DFT results

[HISS] Al2Fe9Ga (#164): density of states within about 0.4 eV of the Fermi level = 0.364 states/eV per atom, spin polarisation near the Fermi level = -34.20 %, largest spin moment on one atom = 3.014 μB
[DFT (PBEsol)] Co3Ga4Pt (#146), NM calculation: density of states within about 0.4 eV of the Fermi level = 0.864 states/eV per atom, energy relative to the ferromagnetic start = 1.79 meV per Co atom
[DFT (r2SCAN)] G-phase Al12Mn, -1.5% axial strain in the [111] direction: density of states within about 0.4 eV of the Fermi level = 0.265 states/eV per atom, energy relative to the unstrained cell = 2.038 meV/atom, uniaxial stress, positive in tension = -2.869 GPa
[DFT (PBEsol)] Mg4GaPb (Imma): density of states within about 0.4 eV of the Fermi level = 0.352 states/eV per atom, energy relative to the P4/mmm order = -0.681 meV/atom
[DFT (PBEsol)] B2Co9Ge4 (#121): density of states within about 0.4 eV of the Fermi level = 0.875 states/eV per atom, spin polarisation near the Fermi level = -21.42 %, largest spin moment on one atom = 0.509 μB
[rev-vdW-DF2] As2O2S3 (#15) (remark: doubtful): density of states within about 0.4 eV of the Fermi level = 0.323 states/eV per atom
[AM05] Co7Nb6 mu phase: density of states within about 0.4 eV of the Fermi level = 1.356 states/eV per atom, spin polarisation near the Fermi level = -7.92 %, largest spin moment on one atom = 1.233 μB
[hybrid DFT (HSE06)] AuNiZn10 (#44): density of states within about 0.4 eV of the Fermi level = 0.201 states/eV per atom
[rev-vdW-DF2] Ta2VSnSe8 (P3m1), -3% uniaxial strain along [11-20], other dimensions held: density of states within about 0.4 eV of the Fermi level = 0.525 states/eV per atom, spin polarisation near the Fermi level = 21.67 %, largest spin moment on one atom = 1.147 μB, energy relative to the unstrained cell = 8.115 meV/atom, uniaxial stress, positive in tension = -3.674 GPa
[DFT (LDA)] Tl2CuMnCl6 (C2/m), spins 120° spiral: density of states within about 0.4 eV of the Fermi level = 0.165 states/eV per atom, largest spin moment on one atom = 3.553 μB
[DFT (r2SCAN)] BiSc4Se3 (#69): density of states within about 0.4 eV of the Fermi level = 0.580 states/eV per atom
[DFT (PBEsol)] AuMnSe4 (#10), parallel spins: density of states within about 0.4 eV of the Fermi level = 0.404 states/eV per atom, spin polarisation near the Fermi level = -48.17 %, largest spin moment on one atom = 2.234 μB
[DFT (LDA)] Ga5RuU (#123): density of states within about 0.4 eV of the Fermi level = 0.889 states/eV per atom, largest spin moment on one atom = 1.438 μB
[TASK] C6Mo2Si3Ti (#156) (remark: doubtful: the average over energy may be far from the value at the Fermi level itself, and can even change the other way): density of states within about 0.4 eV of the Fermi level = 0.350 states/eV per atom
[DFT (PBEsol)] GaPd5 (#59): density of states within about 0.4 eV of the Fermi level = 0.914 states/eV per atom, shear modulus (Hill average) = 38.38 GPa, Young's modulus (Hill average) = 108.1 GPa, Poisson's ratio (Hill average) = 0.408, longitudinal speed of sound in a polycrystal = 4.619 km/s, transverse speed of sound in a polycrystal = 1.822 km/s
[LDA+U] O8TiVW2 (#65) (remark: not the ground state): density of states within about 0.4 eV of the Fermi level = 0.275 states/eV per atom, spin polarisation near the Fermi level = 1.40 %, largest spin moment on one atom = 1.918 μB
[hybrid DFT (HSE06)] PdPt3Si4 (#2): density of states within about 0.4 eV of the Fermi level = 0.200 states/eV per atom
[GFN1-xTB (tight binding)] AgCuAuI2Br2 (Aem2) (remark: doubtful: it relaxed to a cell whose proportions differ from the given one's by over 8%): density of states within about 0.4 eV of the Fermi level = 1.495 states/eV per atom, shear modulus (Hill average) = 6.64 GPa, Young's modulus (Hill average) = 17.64 GPa, highest zone-centre vibration of the computed cell = 194.8 cm⁻¹, energy relative to the C2 order = 2.276 meV/atom, Poisson's ratio (Hill average) = 0.328
[hybrid DFT (HSE06)] CuSe3SnSr (#11) (remark: doubtful: the average over energy may be far from the value at the Fermi level itself, and can even change the other way): density of states within about 0.4 eV of the Fermi level = 0.346 states/eV per atom
[r²SCAN+rVV10] TiW (P42/mmc): density of states within about 0.4 eV of the Fermi level = 1.248 states/eV per atom
[optB88-vdW] Cu7Nb6 (#166), lattice parameters set to Nb6Pt7 values: density of states within about 0.4 eV of the Fermi level = 1.123 states/eV per atom, spin polarisation near the Fermi level = -5.65 %, largest spin moment on one atom = 0.416 μB
[DFT (r2SCAN)] FeCoMn (Pnma), +1% uniaxial strain along [010]: density of states within about 0.4 eV of the Fermi level = 1.190 states/eV per atom, energy relative to the unstrained cell = 1.781 meV/atom, uniaxial stress, positive in tension = 5.385 GPa
[optB86b-vdW] C18H10Cl2Sb2O4 (#14): density of states within about 0.4 eV of the Fermi level = 0.059 states/eV per atom
[DFT (PBEsol)] Ir4Mg2Si4Sr (#121): density of states within about 0.4 eV of the Fermi level = 0.384 states/eV per atom
[DFT (r2SCAN)] As4SSc6Te (#12), +1% axial strain in the [001] direction: density of states within about 0.4 eV of the Fermi level = 0.350 states/eV per atom, energy relative to the unstrained cell = 0.894 meV/atom, uniaxial stress, positive in tension = 1.375 GPa
[hybrid DFT (HSE06)] Al3Ni5 (#156), NM calculation: density of states within about 0.4 eV of the Fermi level = 0.563 states/eV per atom
[DFT (r2SCAN)] Co2Ni8Rh (#12), under biaxial strain of -2.4% in the (010) plane, other dimensions fixed: density of states within about 0.4 eV of the Fermi level = 0.987 states/eV per atom, spin polarisation near the Fermi level = -69.09 %, largest spin moment on one atom = 1.902 μB
[WC] MnNNi2Pt (#123), up-up-down spin configuration: density of states within about 0.4 eV of the Fermi level = 0.945 states/eV per atom, spin polarisation near the Fermi level = -5.20 %, largest spin moment on one atom = 3.098 μB, energy relative to the parallel start = -47.20 meV per Mn atom
[r²SCAN+SOC] B4Lu2Pd5 (#69): density of states within about 0.4 eV of the Fermi level = 0.471 states/eV per atom
[r²SCAN-L] MgPt4ZnZr2 (#166), 100% unlike-species pairs, R-3m ordering: density of states within about 0.4 eV of the Fermi level = 0.534 states/eV per atom
[DFT (r2SCAN)] AuCuNi2Sn4 (#164): density of states within about 0.4 eV of the Fermi level = 0.401 states/eV per atom
[hybrid DFT (HSE06)] CuNbPd6 (#38): density of states within about 0.4 eV of the Fermi level = 0.470 states/eV per atom